Calculated properties

We ran rev-vdW-DF2 on InGa2TeSe2 in P3m1 (+2% biaxial strain in the (0001) plane, other dimensions held) and found that its energy relative to the unstrained cell is 5.854 meV/atom and its mean in-plane stress, positive in tension is 1.663 GPa.
We ran SevenNet-l3i5 (machine-learned potential) on La₂NiO₄ in I4/mmm, no. 139 (+4.5% uniaxial strain along [001]) (remark: not the ground state) and found that its energy relative to the unstrained cell is 14.75 meV/atom and its uniaxial stress, positive in tension is 7.473 GPa.
When Sn4Se5 in I4/m (+3% shear strain between [100] and [001]) is calculated with MACE-MPA-0 (machine-learned potential), the energy relative to the unstrained cell is 0.854 meV/atom and the shear stress is 0.329 GPa.
We ran MACE-MPA-0 (machine-learned potential) on TaNbCo₃Al₃ in P4mm, no. 99 (+2% biaxial strain in the (001) plane) and found that its energy relative to the unstrained cell is 5.239 meV/atom and its mean in-plane stress, positive in tension is 2.933 GPa.
When Hg6S4SeTe in P3m1 (-3% uniaxial strain along [11-20]) is calculated with PBEsol, the energy relative to the unstrained cell is 3.045 meV/atom and the uniaxial stress, positive in tension is -1.216 GPa.
When Zr₅Ru₄In in P4/mmm, no. 123 (-1.2% uniaxial strain along [100]) is calculated with HSE06, the energy relative to the unstrained cell is 2.605 meV/atom and the uniaxial stress, positive in tension is -3.489 GPa.
We ran PET-OMAD-S (machine-learned potential) on Ba₄Hf₃O₁₀ in I4/mmm, no. 139 (-3% uniaxial strain along [001], other dimensions held) and found that its energy relative to the unstrained cell is 11.59 meV/atom and its uniaxial stress, positive in tension is -8.599 GPa.
When In4AlP4Sb in Imm2 (+3% biaxial strain in the (001) plane) is calculated with BLYP, the energy relative to the unstrained cell is 11.48 meV/atom and the mean in-plane stress, positive in tension is 2.146 GPa.
We ran PBEsol on Hg₄SSeTe₂ in I4̄, no. 82 (+1.6% biaxial strain in the (100) plane) and found that its energy relative to the unstrained cell is 1.649 meV/atom and its mean in-plane stress, positive in tension is 0.583 GPa.
When chalcopyrite copper indium ditelluride (-1.5% uniaxial strain along [001]) is calculated with PBEsol, the energy relative to the unstrained cell is 0.767 meV/atom and the uniaxial stress, positive in tension is -0.524 GPa.
When CoAl₂SO₈ in Cmmm, no. 65 (-0.8% biaxial strain in the (001) plane) is calculated with PET-OMat-S (machine-learned potential), the energy relative to the unstrained cell is 1.391 meV/atom and the mean in-plane stress, positive in tension is -3.187 GPa.
When W6Mo3Cr3C7N5 in P1 (-0.5% biaxial strain in the (001) plane) is calculated with MACE-MPA-0 (machine-learned potential), the energy relative to the unstrained cell is 1.003 meV/atom and the mean in-plane stress, positive in tension is -3.287 GPa.
We ran HSE06 on Y₄Hf₃ in I4/mmm, no. 139 (+3% biaxial strain in the (001) plane, other dimensions held) and found that its energy relative to the unstrained cell is 20.08 meV/atom and its mean in-plane stress, positive in tension is 3.439 GPa.
When tetragonal strontium hafnium oxide in I4/mcm, no. 140 (-1.5% uniaxial strain along [110]) is calculated with r2SCAN, the energy relative to the unstrained cell is 2.907 meV/atom and the uniaxial stress, positive in tension is -4.420 GPa.
We ran CHGNet 0.3.0 (machine-learned potential) on LaAu₆Si₂ in P4/mmm, no. 123 (-0.8% biaxial strain in the (001) plane) and found that its energy relative to the unstrained cell is 0.235 meV/atom and its mean in-plane stress, positive in tension is -0.243 GPa.
When Ta₇Ni in Im3̄m, no. 229 (+1.5% biaxial strain in the (110) plane) is calculated with MACE-MPA-0 (machine-learned potential), the energy relative to the unstrained cell is 5.677 meV/atom and the mean in-plane stress, positive in tension is 3.406 GPa.
We ran PBEsol on Fe₃Al₂Si in P3̄m1, no. 164 (+2% biaxial strain in the (0001) plane) (remark: doubtful) and found that its energy relative to the unstrained cell is 12.63 meV/atom.
We ran MACE-MPA-0 (machine-learned potential) on Sc₄RhCo₂Hg in R3̄m, no. 166 (+2.4% biaxial strain in the (0001) plane, other dimensions held) and found that its energy relative to the unstrained cell is 12.83 meV/atom and its mean in-plane stress, positive in tension is 4.682 GPa.
When Nb4Co3Ni3Cu2 in Pm (-1.6% biaxial strain in the (001) plane) is calculated with HSE06, the energy relative to the unstrained cell is 7.567 meV/atom and the mean in-plane stress, positive in tension is -5.254 GPa.
When fcc argon in Fm3̄m, no. 225 (+0.8% biaxial strain in the (111) plane) is calculated with SCAN+rVV10, the energy relative to the unstrained cell is -0.417 meV/atom and the mean in-plane stress, positive in tension is 0.097 GPa.
When Fe₂Pd₅ in C2/c, no. 15 (-2.4% uniaxial strain along [010], other dimensions held) is calculated with PBEsol (remark: doubtful), the energy relative to the unstrained cell is 8.053 meV/atom.
When tin ditelluride in Pa3̄, no. 205 (+3% biaxial strain in the (111) plane) is calculated with AM05, the energy relative to the unstrained cell is 2.787 meV/atom and the mean in-plane stress, positive in tension is 0.480 GPa.
We ran r2SCAN on In₃Ga₃PSb₅ in Pmm2, no. 25 (-1.2% biaxial strain in the (001) plane) (remark: doubtful) and found that its energy relative to the unstrained cell is -4.792 meV/atom.
We ran SevenNet-0 (machine-learned potential) on NbW₄Mo₂ in Cm, no. 8 (+1.5% biaxial strain in the (001) plane) and found that its energy relative to the unstrained cell is 3.856 meV/atom and its mean in-plane stress, positive in tension is 2.473 GPa.
We ran PET-OMat-S (machine-learned potential) on TaNb₂Co₂Al₇ in Cm, no. 8 (-0.75% uniaxial strain along [010]) and found that its energy relative to the unstrained cell is 0.748 meV/atom and its uniaxial stress, positive in tension is -2.075 GPa.
When Tl₂MnSnTe₄ in I4̄2m, no. 121 (+1% biaxial strain in the (001) plane) is calculated with MACE-MPA-0 (machine-learned potential), the energy relative to the unstrained cell is 0.754 meV/atom and the mean in-plane stress, positive in tension is 0.348 GPa.
We ran GAM on Hg5STe4 in Imm2 (+3% biaxial strain in the (010) plane, other dimensions held) and found that its energy relative to the unstrained cell is 11.44 meV/atom and its mean in-plane stress, positive in tension is 1.652 GPa.
When rhombohedral perovskite LaCuO₃ (+2% uniaxial strain along [11-20], other dimensions held) is calculated with PET-MAD-S 1.6 (machine-learned potential), the energy relative to the unstrained cell is 3.429 meV/atom and the uniaxial stress, positive in tension is 4.869 GPa.
We ran PET-MAD-S 1.6 (machine-learned potential) on SrCaIrRh₃ in R3m, no. 160 (+1% biaxial strain in the (11-20) plane) and found that its energy relative to the unstrained cell is 2.337 meV/atom and its mean in-plane stress, positive in tension is 2.003 GPa.
When Zr₂Nb₂Ge₃ in C2/m, no. 12 (+2.25% biaxial strain in the (001) plane, other dimensions held) is calculated with SevenNet-0 (machine-learned potential), the energy relative to the unstrained cell is 16.60 meV/atom and the mean in-plane stress, positive in tension is 6.022 GPa.
When MoRu₆Co₃ in P3m1, no. 156 (+3% biaxial strain in the (10-10) plane, other dimensions held) is calculated with SevenNet-l3i5 (machine-learned potential), the energy relative to the unstrained cell is 38.14 meV/atom and the mean in-plane stress, positive in tension is 13.98 GPa.
When InGaBi₂ in C2/m, no. 12 (+2.4% biaxial strain in the (001) plane) is calculated with PET-MAD-S 1.6 (machine-learned potential), the energy relative to the unstrained cell is 4.854 meV/atom and the mean in-plane stress, positive in tension is 1.064 GPa.